Compound	Symmetry	Functional	4d-projected local density of states at the Fermi level per eV per strontium atom	4d-projected local density of states at the Fermi level per eV per rhodium atom
Sr4MgRh	#15	r2SCAN	0.69	0.22